DFT results

Task: estimate the GAM result for the (110) surface of NbNi2Sn (Fm-3m) (13.0 Å film).
Answer: work function 4.3 eV

Q: What does MS1 give for Zn incorporated on the Cu sublattice in tetragonal KCuH2 (potassium copper hydride) (I-42d) (1 in every 8 substituted) (remark: doubtful)?
A: The substitution energy is 1.7 eV.

Q: What does LDA give for a neutral Sb-site vacancy (site 6 of 8) in monoclinic ordered In0.625Al0.375Sb (Cm) (48-atom cell, μi = μi(pure element)) (remark: doubtful: it includes the strain energy of another functional's geometry)?
A: The formation energy is 2.5 eV.

Q: What does GGA-PBEsol give for In incorporated on the Hg sublattice (site 1 of 3) in orthorhombic Hg5O4Br2 (Ibam) (1 in every 20 substituted) (remark: doubtful: two programs disagree under PBEsol)?
A: The substitution energy is -2.3 eV.

Task: estimate the r²SCAN result for a neutral Cu antisite on the Ga site (8-fold site) in tetragonal Mg-Cu-Ga compound MgCu5Ga2 (P4/mmm) (simulation box of 32 atoms).
Answer: mean outward shift of the defect site's first shell of neighbours -0.022 Å and largest shift of a host atom 0.038 Å

Q: What does HSE12s give for a (100)-oriented surface of tetragonal HgAg2GeTe4 (I-42m) (t_film = 12.7 Å)?
A: The ionization potential is 5.9 eV.

Task: estimate the HSE12 result for the (110) surface of Y5ScAl4 (P4/mmm) (7.5 Å film).
Answer: work function 3.5 eV

Q: What does r2SCAN+SOC give for a (010)-oriented surface of monoclinic SrPt2InSb (strontium platinum indium antimonide) (P2_1/m) (t_film = 9.0 Å)?
A: The density of states within about 0.2 eV of the Fermi level is 0.481 states/eV per atom.

Task: estimate the GGA-PBEsol result for the (11-20) surface of Zr4InSiC2 (P-6m2) (5.0 Å film).
Answer: work function 3.5 eV

Q: What does GGA-PBEsol give for Fe2S3 (R-3c)?
A: The formation energy is -0.6 eV/atom.

Task: estimate the GW (G0W0 from r2SCAN) result for a sheet of Ga4TeSeS2 (Pm) (3 layers).
Answer: calculated smallest direct gap 2.308 eV

Task: estimate the r²SCAN result for neutral N at an interstitial site in tetragonal Ti-Mo-Al compound TiMoAl6 (P4/mmm) (32-atom cell, μi = μi(pure element)).
Answer: formation energy -0.2 eV

Task: estimate the Stillinger-Weber (force field) result for Cd3Hg2SeS4 (Imm2).
Answer: shear modulus (Hill average) 31.88 GPa, Young's modulus (Hill average) 81.68 GPa, highest zone-centre vibration of the computed cell 365.7 cm⁻¹, energy of mixing from Cd3Hg2Se5 and Cd3Hg2S5 in the Imm2 structure 0.275 meV/atom, Poisson's ratio (Hill average) 0.281 and longitudinal speed of sound in a polycrystal 4.123 km/s

Task: estimate the r²SCAN result for Ir substituting for Fe in Fe3Ge (Pm-3m) (1 in 24) (remark: doubtful).
Answer: net spin moment of the cell 61.19 μB

Q: What does TPSS give for monoclinic InGaS3 (indium gallium sulfide) (Cc)?
A: The electron effective mass is 0.27 m_e.

Q: What does r²SCAN give for Au incorporated on the Zn sublattice in tetragonal La-Ag-Zn compound La4Ag3Zn (P4/mmm) (1 in every 4 substituted)?
A: The substitution energy is -0.9 eV.

Q: What does HSE give for a (110)-oriented surface of cubic Pd-Al compound PdAl2 (Fm-3m) (t_film = 14.6 Å)?
A: The work function is 4.4 eV.

Q: What does MS-PBEl give for tetragonal Zr-Au compound ZrAu (P4/nmm)?
A: The density of states within about 0.2 eV of the Fermi level is 0.526 states/eV per atom and the mean Fermi velocity is 4.979 10⁵ m/s.

Q: What does r²SCAN give for Pb incorporated on the Al sublattice in tetragonal Zr-Zn-Al compound Zr2ZnAl (I4/mmm) (1 in every 8 substituted)?
A: The substitution energy is 0.5 eV.

Task: estimate the r²SCAN result for Pd incorporated on the Si sublattice (9-fold site) in orthorhombic pentatantalum trisilicide (Fmmm) (1 in every 12 substituted).
Answer: lattice constant a 9.242 Å, lattice constant b 9.254 Å, lattice constant c 11.94 Å, mean distance from the doped site to its 9 nearest neighbours 2.633 Å and change in volume per atom 1.035 %

Task: estimate the vdW-DF result for the (100) surface of In2Al3P2As3 (C2) (9.1 Å film) (remark: doubtful: it includes the strain energy of another functional's geometry).
Answer: surface energy 0.9 J/m2

Task: estimate the HSE result for a neutral Au vacancy in Y4AuGaO (P21/m) (28-atom cell, from the pure elements) (remark: doubtful: it includes the strain energy of another functional's geometry).
Answer: formation energy 3.1 eV

Task: estimate the r2SCAN+SOC result for Sb incorporated on the As sublattice in tetragonal BaScAs (barium scandium arsenide) (P4/nmm) (1 in every 8 substituted).
Answer: density of states within about 0.4 eV of the Fermi level 0.904 states/eV per atom

Task: estimate the r²SCAN result for orthorhombic W-Cr compound W2Cr (Cmcm).
Answer: lattice constant a 3.078 Å, lattice constant b 12.97 Å, lattice constant c 4.360 Å, density 16.02 g/cm³, mean distance to the nearest neighbour 2.608 Å and shortest distance between two atoms 2.585 Å

Task: estimate the mBEEF result for a neutral Rh interstitial in hexagonal Rh6SrSiAs3 (P-6m2) (33-atom cell, μi = μi(pure element)) (remark: doubtful: it includes the strain energy of another functional's geometry).
Answer: formation energy 4.0 eV

Q: What does HSE give for a neutral Mo vacancy in MoCo2Al (P4/mmm) (32-atom cell)?
A: The density of states within about 0.4 eV of the Fermi level is 0.387 states/eV per atom.

Task: estimate the r²SCAN result for a neutral O-site vacancy (site 4 of 5) in monoclinic ordered Mg0.2Cd0.2Zn0.6O (Cm) (30-atom cell, μi = μi(pure element)).
Answer: formation energy 3.6 eV

Q: What does MACE-MPA-0 (machine-learned potential) give for a neutral Ti antisite on the Mn site in tetragonal Ti-Mn-Rh compound Ti3MnRh2 (P4/mmm) (24-atom cell, μi = μi(pure element))?
A: The formation energy is 1.1 eV.

Task: estimate the GGA-PBEsol result for P incorporated on the N sublattice in tetragonal TaSrNO2 (P4mm) (1 in every 6 substituted).
Answer: substitution energy 2.2 eV

Q: What does r²SCAN give for Rh substituting for Hf (15-fold site) in Hf5Si3 (P63/mcm) (1 in 20)?
A: The substitution energy is 1.2 eV.

Q: What does r²SCAN give for Bi substituting for Sn in D019 Ti3Sn (P63/mmc) (1 in 6)?
A: The lattice constant a is 5.901 Å, the lattice constant c is 4.760 Å, the mean distance from the doped site to its 12 nearest neighbours is 2.985 Å and the change in volume per atom is 0.621 %.

Q: What does rVV10 give for 1T-niobium diselenide?
A: The density of states within about 0.4 eV of the Fermi level is 0.583 states/eV per atom.